Be/Ge co-doped rocksalt AlN with 12.5% Be and 12.5% Ge on the cation sites, fully relaxed Al36Be6Ge6N48 supercell, one special quasi-random structure
functional: LDA
remark: not checked against measurements
a lattice parameter: 4.011 Å

isolated slab with 8 metal-atom layers built from bulk P42/nmc HfO2 in the (112) orientation, indexed in a 3.6 × 3.6 × 5.2 Å basis, double-sided H2O adsorption, 1 per side per 36 Å² cell
functional: one-shot HSE06 on r²SCAN+rVV10 orbitals and geometries
remark: the same calculation in r2SCAN+rVV10 missed its lab check; the bare film is only metastable; it may have no barrier to the lower form; only metastable
binding energy per adsorbed H2O relative to the pristine film (negative for favorable binding): -2.611 eV

initially clean asymmetric-dimer Ge(100)-p(2×2) with F added to a coverage of 4.7 × 10¹⁴ atoms/cm², recoil ejection of F from the surface, single trajectory, topmost F bonded to 1 surface Ge atom and given 5.18 eV of kinetic energy along the outward normal, 1.28 nm² supercell, T = 0 K
functional: r²SCAN molecular dynamics
F kinetic energy perpendicular to the surface at 7.81 fs: 3.79 eV
F kinetic energy perpendicular to the surface at 17.49 fs: 2.20 eV
F kinetic energy perpendicular to the surface at 30.19 fs: 1.27 eV
F kinetic energy perpendicular to the surface at 43.3 fs: 0.87 eV
F kinetic energy perpendicular to the surface at 61.89 fs: 0.62 eV

α-cristobalite SiO2(101) surface with 4.9 single silanols/nm², etch step (*O)SiF(CH3)2 + HF(g) + H2O(g) → *OH + H2O(g) + SiF2(CH3)2(g) (HF breaking the last Si-O back bond, with H2O as the proton's relay), periodic slab with a lateral area of 1.63 nm²
functional: transition-state theory on HSE06-D3(BJ)//r²SCAN+rVV10 with a ωB97M-V cluster correction
remark: r2SCAN+rVV10 missed its lab check on barriers; the products lie above the transition state
decadic logarithm of the barrier-crossing rate constant in s⁻¹ from the adsorbed state at 25 °C: -2.3
decadic logarithm of the barrier-crossing rate constant in s⁻¹ from the adsorbed state at 250 °C: 3.8
decadic logarithm of the barrier-crossing rate constant in s⁻¹ from the adsorbed state at 600 °C: 7.0

bare (100)-oriented silicon surface with asymmetric dimers in a primitive (2×2) pattern, N atom (in C2H6N; bonded to 2 C, and to Si of the surface) of the adsorbed product of the step Ti(NMe2)4 → Ti(NMe2)3* + NMe2*, adsorbate coverage of 0.85 per nm²
functional: PBEsol ΔSCF on r²SCAN+rVV10 geometries
remark: its lab check passed, but had no case like this; the product may have lower forms
N 1s core-level binding energy (CLBE, from the surface's pre-adsorption vacuum level, aligned to one measured peak): 403.41 eV

bare wurtzite ZnO(10-10), ordered monolayer of the thiol C12H10S (R-SH → RS* + H*, R = biphenyl-4-yl, H* on a surface anion), 2.98 molecules per nm², 1 per cell
functional: rev-vdW-DF2
remark: this kind of calculation missed its lab check
molecular layer thickness, taken as the vertical distance from the uncoated surface's top atom to the layer's top atom, H not counted: 7.4 Å

near-interfacial silicon vacancy in a SiO2/Si0.75Ge0.25 heterostructure ((110) orientation, Si0.75Ge0.25 strained in plane to match silicon), depth in Si0.75Ge0.25 = 0.8 Å relative to interface 2, first-shell neighbours 1×O, 3×Si
functional: HISS
remark: one site in one model; one charge is only metastable; includes a wider rearrangement of the stack; not converged with the cell's size; the same calculation in HSE06 missed its lab check
defect transition level (-1/-2) above E_V of Si0.75Ge0.25: 1.87 eV

ordered Hf0.5Zr0.5O2 [Pc], pair made of a substitutional W impurity at the Hf site and a substitutional Y impurity at the Hf site, polar orthorhombic phase, Hf and Zr in alternate (001) planes, charge +1, atom: W with 7 O at 1.82 to 2.20 Å, part of the defect
functional: PBEsol ΔSCF on r²SCAN geometries
remark: such values missed their lab check, which had only other elements
W 4f core-level binding energy shift relative to substitutional W on the Hf site in charge state +2: -0.15 eV

wurtzite AlN [P63mc], Ca on Al's site next to Sc on Al's site, charge 0, spin 1/2, about C1 symmetry, nucleus: N with 3 Al at 1.90 to 1.93 Å and 1 Ca at 2.23 Å, with the most spin
functional: r²SCAN on HSE06 geometries
C_Q(¹⁴N): 4.56 MHz
spin-up minus spin-down electron count in the atom's Voronoi cell: 0.686 electrons

zinc-blende Ge0.5Si0.5, Zn interstitial, under the most favourable growth conditions for the dopant, Δμ_Zn = 0 eV relative to the elemental phase
functional: r²SCAN with HSE06 band edges
remark: a lower state may be missing; not checked against measurements
defect formation energy at the valence band maximum (q = +2): 1.96 eV
defect formation energy at the valence band maximum (q = 0): 2.51 eV

Si2N2O, recoiling Si atom, sinoite structure, axes c < b < a, bonded to 3 N and 1 O, 200-atom cell at 0 K, kicked about 3° off [-100], 15° from pointing at a bonded neighbour, on a line that passes 0.2 Å from the Si atom 3.1 Å ahead, one trajectory after a recoil of 27.1 eV
functional: r²SCAN molecular dynamics
displacement of the primary knock-on atom from its lattice site at 3.3 fs: 0.43 Å
displacement of the primary knock-on atom from its lattice site at 4.98 fs: 0.60 Å
displacement of the primary knock-on atom from its lattice site at 7.77 fs: 0.77 Å
displacement of the primary knock-on atom from its lattice site at 11.31 fs: 0.89 Å
displacement of the primary knock-on atom from its lattice site at 16.22 fs: 0.99 Å
displacement of the primary knock-on atom from its lattice site at 24.4 fs: 1.10 Å

restructured bare (001) surface of monoclinic ZrO2 following uptake of 2.8 HF per nm², lateral cell area of 1.07 nm²
functional: r²SCAN+rVV10
remark: a rebuilt layer, which a real surface needn't reach; from a provisional projection
H-O ICOHP (avg.), added H attached to 1 O: -9.31 eV
mean ICOBI per H–O bond, added H with 1 O neighbours: 0.76

pre-reaction complex of the gas-phase oxidative addition Ir(acac)(CO) + H2S → IrH(acac)(SH)(CO), singlet; acac: acetylacetonate
functional: ωB97X-D3(BJ)
S–H distance (bond broken in the reaction): 1.35 Å
bond order (Mayer) of the S–H bond broken on going from reactants to products: 0.94
Ir–S separation for the bond created by the reaction: 2.25 Å
MBO of the Ir–S bond that forms in the reaction: 0.90
Ir–H separation for the bond created by the reaction: 2.86 Å
MBO of the Ir–H bond that forms in the reaction: 0.00

free-standing slab model of the anatase (I41/amd) TiO2 (101) surface containing 6 cation layers, In-doped on Ti sites in a 2×1 cell, 2 In and 1 O vacancy per 39 Å² cell, bare, dopants in the middle layers
functional: r²SCAN+rVV10
remark: not checked against measurements
average ECN of In: 5.4
average In bond length: 2.098 Å
average q_Bader(In): 1.97 e
shortest In–In distance: 3.05 Å
separation of the closest In–V_O pair: 1.85 Å
mean change of the bond vectors well away from the dopants: 0.02 Å

amorphous Al2O3 (7.2 F nm⁻²), ligand transfer F* + Zn(CH3)2 → CH3* + ZnF(CH3), which hands CH3 to a top Al atom (originally bonded to 2 O and 2 F), lateral cell area of 1.11 nm²
functional: transition-state theory on rev-vdW-DF2//r²SCAN+rVV10
remark: r2SCAN+rVV10 missed its lab check on barriers; one patch of a glass that a learned potential made; the products lie above the transition state; the surface is metastable, as it has a lower form
log10 of the reaction rate per free site (s⁻¹) from the gas at 1 Torr and 150 °C: -0.8
log10 of the reaction rate per free site (s⁻¹) from the gas at 1 Torr and 250 °C: -0.4
log10 of the reaction rate per free site (s⁻¹) from the gas at 1 Torr and 350 °C: -0.1
common logarithm of the elementary-step rate constant in s⁻¹ at 150 °C, referenced to the adsorbed state: 5.6
common logarithm of the elementary-step rate constant in s⁻¹ at 250 °C, referenced to the adsorbed state: 6.8
common logarithm of the elementary-step rate constant in s⁻¹ at 350 °C, referenced to the adsorbed state: 7.7

anatase TiO2(001), initially bare, in which S has replaced 1.6 O nm⁻², lateral cell area of 1.28 nm²
functional: r²SCAN+rVV10
remark: the starting surface has a lower form
E_HOMO of the slab's top half (vs. vacuum level): -6.24 eV
E_CBM − E_vac for the slab's top half: -5.16 eV

a shorted capacitor of wurtzite Al0.67Sc0.33N (0001) on Pt(111) and under Hf-ended HfN(111), 8 cation planes thick, ordered alloy with zigzag chains of the rarer cation, fcc Pt and rock-salt HfN strained to fit the film, abrupt single-domain model, polarized toward the top interface, at the interface that the polarization points toward
functional: r²SCAN+rVV10
remark: not checked against measurements
interplanar distance from the film's interfacial cation layer to the nearest electrode plane: 2.32 Å
buckling of the interfacial electrode plane: 0.02 Å
Q_Bader/A of the electrode's nearer half: 3.78 e/nm²
average net Bader charge of the outermost N in the film: -2.25 e
z(outermost N) − z(outermost cations) in the film (z pointing outward): -0.39 Å

interstitial Pt in amorphous Ta75Si25, initially placed in the largest voids and relaxed, averaged over sites
functional: r²SCAN
remark: a learned potential made the glass
electrons lost by Pt at the lowest-barrier hop's transition state (Bader analysis): -1.79 e
V_Bader(Pt) at the lowest-barrier saddle point: 21.5 Å^3
μ(Pt) at the saddle point, lowest-barrier hop: 0 Bohr magnetons
distance from Pt to its nearest atom at the easiest hop's saddle: 2.41 Å

In-Ga-O in the amorphous phase (In:Ga at. ratio 1:2), O atom (neighbours Ga at 1.84 Å (which has 4 O), In at 2.08 Å (5 O), In at 2.27 Å (5 O)), quenched, defect-free, sample ID 7, 1 eV broadening applied, energy calibrant: measured ZnO peak
functional: r²SCAN with half a core hole
remark: such values missed their lab check; a learned potential made the glass
onset energy of the oxygen K-edge NEXAFS spectrum at the 0.25 Mb level: 531.28 eV
absorption-weighted mean photon energy ⟨E⟩ at the O K edge from 528 to 548 eV: 538.70 eV
location of the 1st of 4 maxima in the O K-edge absorption cross-section: 533.0 eV
photon energy of O K-edge absorption peak 2 of 4: 535.7 eV
energy position of peak 3 of 4 in the O K-edge absorption spectrum: 538.1 eV
E_peak (O K-edge XAS, peak 4 of 4): 542.2 eV

CuBe [Pm-3m], pure shear stress on the (110) plane in the [001] direction
functional: RPBE
remark: not checked against measurements; in r2SCAN an instability sets in before the peak
critical engineering shear strain at the stress peak: 24.5 %

pristine Ag(111), ordered monolayer of the phosphonic acid C6H2F5O3P (R-PO(OH)2 → RPO3H* + ½ H2, R = pentafluorophenyl), 3.47 molecules/nm², 2 per cell
functional: BEEF-vdW on rev-vdW-DF2 geometries
remark: this kind of calculation missed its lab check; such changes were mostly too negative
WF shift vs. uncoated substrate: 1.29 eV

F-decorated O vacancy near the interface of amorphous SiO2 on amorphous InGaZnO4, 0.1 Å into the a-SiO2 from interface 2
functional: HISS
remark: one site in one model; shallow levels aren't counted
stable charge state at the VBM of amorphous InGaZnO4: 1 e
stable charge state with the Fermi level at the conduction band minimum of a-InGaZnO4: -1 e

β-Si3N4(0001) with 6.0 F and 6.0 NH per nm², Cl atom (bonded to Zr; one of 4 alike) of intact adsorbed ZrCl4, adsorbate coverage of 0.67 per nm²
functional: PBEsol ΔSCF on r²SCAN+rVV10 geometries
remark: its lab check passed, but had no case like this
Cl 2p3/2 core-level binding energy (CLBE, from the surface's pre-adsorption vacuum level, aligned to one measured peak): 204.61 eV

Pbcn SnO2 (001) slab model (α-PbO2 prototype, 4 cation layers, no substrate), clean slab, indexed to a 4.7 × 5.7 × 5.2 Å bulk cell
functional: r²SCAN+rVV10
remark: not checked against measurements; it may have no barrier to the lower form; only metastable; the k-mesh can miss a band edge
ionisation potential averaged over the two faces: 7.57 eV
electron affinity averaged over both surfaces: 6.43 eV

silicon vacancy close to the Si(001)/Al2O3 interface, site coordinated to 4 Si in the Si layer, 4.6 Å below its upper (001) interface with Al2O3 (interface 1)
functional: HSE06
remark: one site in one model
net spin moment of the cell at charge +1: 1 Bohr magnetons
d_min(Si–Si) across the vacancy, q = +1: 2.76 Å
largest local magnetic moment by Hirshfeld analysis, on Si, charge state +1: 0.47 Bohr magnetons

Ga-Zn-O in the amorphous phase (Ga:Zn at. ratio 1:2), Ga atom (bonded to 4 O at 1.81 to 1.90 Å), melt-quench model no. 4, without defects
functional: r²SCAN
remark: such values missed their lab check; a learned potential made the glass
C_Q(⁷¹Ga): 19.1 MHz
electric field gradient asymmetry parameter: 0.67

cubic boron monoarsenide [F-43m], substitutional vanadium impurity at the B site
functional: r²SCAN with HSE06 band edges
remark: a further charge may be stable; this method missed its lab check
max. stable charge state q: 1 e
q_min (lowest stable charge state): -1 e

reaction Ru(acac)2(CO)* → Ru(acac)(CO)* + acac* on Al/Ru-terminated RuAl(110), acac: acetylacetonate
functional: optB88-vdW//rev-vdW-DF2
remark: the same calculation in rev-vdW-DF2 missed its lab check
energy barrier for the surface reaction from the adsorbed initial state: 0.25 eV

a-InGaZnO (In:Ga:Zn = 3:2:1), O atom (bonded to 2 In and 1 Ga; 2.76 Å from the defect) at an O vacancy (charge +2; the missing O was bonded to 4 In; nearest metals In at 2.4 Å, In at 2.4 Å, In at 2.6 Å, In at 2.7 Å and Ga at 3.3 Å)
functional: LAK on r²SCAN geometries
remark: such values missed their lab check; a learned potential made the glass; includes a lasting rearrangement of the glass
¹⁷O C_Q: 4.67 MHz

PtAl2 [Fm-3m], Ar trapped at a vacancy of Al, Ar next to 4 Pt and 6 Al
functional: r²SCAN
energy quantum of the softest of the three localised argon vibrations with the host held fixed: 22 meV
second-lowest of the three local vibrational mode energies of Ar (host atoms fixed): 22 meV
energy of the highest of the three local vibrational modes of Ar in a frozen host lattice: 22 meV

interstitial O near the interface of amorphous HfO2 on amorphous In3GaZn2O8, 0.3 Å into the amorphous In3GaZn2O8 from interface 2, bonded to 1 Hf + 1 In + 1 O at charge 0, bonded to 2 Hf + 1 In at charge -2
functional: HSE06
remark: one site in one model; a metastable level; the glass itself may hold the carrier; not converged with the cell's size; its depth differs with its charge; this method missed its lab check; includes rebonding
vertical defect level above the valence band edge of amorphous In3GaZn2O8, charge state -1 to -2: 3.46 eV
E_rel (q: -1 → -2, after the vertical transition): 1.98 eV
mass-weighted structural difference between the equilibrium geometries in charge states -1 and -2: 15.9 amu^½ Å

InAlP2 (P-4m2) doped with carbon to 3.4×10²⁰ cm⁻³ (3.12% of the indium sites), ordered alloy, periodic neutral dopants, undoped r2SCAN lattice, site symmetry m, no SOC
functional: r²SCAN
remark: not checked against measurements; another form is close in energy, and other methods may prefer it
shift on doping of the fourth-lowest level into which the valence band edge splits (majority spin): 0.276 eV
spectral weight of the fourth-lowest level into which the valence band edge splits (majority spin): 11 %